First-principles data

| Formula | Symmetry | Case | Theory | Remark | Result |
|---|---|---|---|---|---|
| tetragonal LiBrF4 | I-4, no. 82 | - | SevenNet-l3i5 (machine-learned potential) | - | polycrystalline shear modulus in the Voigt-Reuss-Hill approximation 4.66 GPa; Young's modulus E in the Hill approximation 10.84 GPa; elastic stiffness coefficient c11 19.05 GPa; elastic stiffness coefficient c12 -7.77 GPa; elastic stiffness coefficient c13 2.34 GPa; elastic stiffness coefficient c33 18.52 GPa |
| Rb2ThSnS4 | P2/m | Sr substituting for Rb (site 2 of 2), 1 in 8 | PBEsol | doubtful | cell spin magnetic moment 0.333 μB; largest local magnetic moment (spin contribution) 0.037 μB |
| tetragonal LaCoBC | P4/nmm, no. 129 | V_B^0, cell size N_atoms = 32 | PBEsol | - | near-Fermi-level density of states (DOS, window half-width ≈ 0.4 eV) 0.724 states/eV per atom; cell spin magnetic moment 0.000 μB; largest local magnetic moment (spin contribution) 0.000 μB |
| trigonal potassium lithium rhodium fluoride KLiRhF6 | P312, no. 149 | V_F^0, cell size N_atoms = 27 | B1WC | - | calculated widest DOS gap near the Fermi level E_F 1.882 eV; calculated highest occupied to lowest unoccupied eigenvalue gap 0.674 eV; cell spin magnetic moment 2 μB; largest local magnetic moment (spin contribution) 0.752 μB |
| orthorhombic ordered Hg0.25Zn0.75S0.25Te0.75 | Amm2, no. 38 | - | mBEEF | - | directionally averaged hole effective mass (harmonic mean) 0.165 m₀ |
| trigonal indium cadmium titanium chloride InCdTiCl6 | P312, no. 149 | - | PBEsol | without LO-TO splitting | highest-frequency Γ mode without LO–TO splitting 294 cm⁻¹ |
| cubic intermetallic CrGa4 | Im-3m, no. 229 | V_Ga^0, cell size N_atoms = 25 | r²SCAN | - | near-Fermi-level density of states (DOS, window half-width ≈ 0.4 eV) 0.393 states/eV per atom |
| tetragonal potassium iron arsenide KFeAs(100) surface | P4/nmm, no. 129 | 3.8 Å thin film | MACE-MPA-0 (machine-learned potential) | - | surface energy σ 0.44 J m-2 |
| orthorhombic rubidium copper tantalum selenide Rb2CuTaSe4(010) surface | Fddd, no. 70 | 13.8 Å thin film | HISS | - | calculated E_g (direct) 2.825 eV |
| orthorhombic TiBr2I | Cmcm, no. 63 | Sn_Ti, 1 in every 8 substituted | rVV10 | - | ΔE_sub 1.96 eV |
| trigonal rubidium lithium chromium bromide Rb2LiCrBr6 | P-3m1, no. 164 | - | r²SCAN | - | largest local magnetic moment (spin contribution) 2.960 μB |
| monoclinic ordered Hf0.5Zr0.5SSe | P2/m, no. 10 | P_Se (next to 3 Zr), 1 in every 8 substituted | LDA | doubtful: it includes the strain energy of another functional's geometry | ΔE_sub 1.87 eV |